formula  space group  case  functional  length of the most stretched Si–Si bond at 0% tensile strain [Å]  length of the most stretched Si–Si bond at 1% tensile strain [Å]  length of the most stretched Si–Si bond at 2.5% tensile strain [Å]  length of the most stretched Si–Si bond at 5% tensile strain [Å]  length of the most stretched Si–Si bond at 7.5% tensile strain [Å]  length of the most stretched Si–Si bond at 10% tensile strain [Å]
TiSi2  #180  C40-type, [2-1-10] tensile loading, transverse and shear stresses relaxed  r2SCAN  2.760  2.785  2.825  2.894  2.967  3.050